{"compound": "O vacancy near the a-HfO2/monolayer-WSe2 interface", "system": "site in the amorphous HfO2 film, 1.5 Å off interface 2, CN = 3 (Hf)", "method": "TASK", "remark": "one site in one model; one charge is only metastable; the same calculation in HSE06 missed its lab check", "ε(+1/0) − E_VBM (monolayer WSe2) [eV]": 1.89}